At the PBEsol + Landauer transport level, the bcc Mo(110) / ThSi2-type LaSi2(100) junction (listed from the bottom up, matched at 26:3 surface cells, strained by up to 1.4%, each crystal's close-packed rows turned from the last one's by 7°) (remark: the same calculation in r2SCAN missed its lab check on sharp joins of pure metals; an idealized interface; a layer is distorted or partly rebuilt; a lower structure may exist) shows an area-normalized resistance of 2.46 fΩ m², a ⟨R⟩ for electrons impinging from the bottom Mo lead of 77.9 %, an averaged electron reflection probability from the overlying LaSi2 side of 53.1 % and a ballistic Landauer conductance per unit area of 0.2667 ×10¹⁵ S/m². At the r2SCAN + Landauer transport level, the Σ89 (994)[1-10] symmetric tilt grain boundary in bcc Ta (remark: this method missed its lab check; may depend on the cell's size) shows an area-normalized resistance of 1.04 fΩ m², a mean electron reflectivity of 64.1 % and a ballistic Landauer conductance per unit area of 0.6165 ×10¹⁵ S/m². According to LAK + Landauer transport, the (11-25)[1-100] symmetric tilt grain boundary in hcp Zr (remark: the same calculation in r2SCAN missed its lab check; may depend on the cell's size; the boundary changed form in its last relaxation) has an area-normalized resistance of 4.00 fΩ m², a mean electron reflectivity of 68.4 % and a ballistic Landauer conductance per unit area of 0.1709 ×10¹⁵ S/m². At the PBEsol + Landauer transport level, the CsCl-type IrAl Σ3 (55-1)/(117)[1-10] asymmetric tilt boundary (remark: the same calculation in r2SCAN missed its lab check on pure metals' clean boundaries; a lower structure may exist; may not be converged) shows an area-normalized resistance of 8.54 fΩ m², a mean probability of electron backscattering into the (55-1) grain for incidence from that grain of 73.2 %, a mean probability of electron backscattering into the (117) grain for incidence from that grain of 74.6 % and a ballistic Landauer conductance per unit area of 0.08649 ×10¹⁵ S/m². According to PBEsol + Landauer transport, the [1-210] symmetric tilt grain boundary with boundary plane (30-32) in hcp Hf (remark: the same calculation in r2SCAN missed its lab check) has an area-normalized resistance of 2.66 fΩ m², a mean electron reflectivity of 58.4 % and a ballistic Landauer conductance per unit area of 0.2197 ×10¹⁵ S/m². At the PBEsol + Landauer transport level, the Si-rich antiphase boundary on (0 0 1) with displacement vector 1/3[0 0 1] in C11b WSi2 (remark: the same calculation in r2SCAN missed its lab check on pure metals' clean boundaries; sensitive to the cell, as the crystal has few channels) shows an area-normalized resistance of 2.20 fΩ m², a mean electron reflectivity of 24.8 % and a ballistic Landauer conductance per unit area of 0.1129 ×10¹⁵ S/m².